crystal & case & method & remark & log10(equilibrium coverage) of the molecularly adsorbed species at 250 °C, as a fraction of sites and with reactions neglected \\
\hline
SiOCH, modeled as methylated amorphous SiO$_2$ with 2.8 Si-CH$_3$ and 1.4 OH per nm² & tricarbonyl(trimethylenemethane)ruthenium adsorbed on a full inhibitor layer of octylphosphonic acid (bound by OctPO3H2 + OH* → PC8H18O3* + H2O; 0.7 per nm²), 1.45 nm² surface unit cell, gas-phase pressure of 10 Pa & transition-state theory on optB88-vdW//r2SCAN+rVV10 & not checked against measurements; one patch of a glass that a learned potential made; the slab may have a lower form; with estimated vibrations & -6.0 \\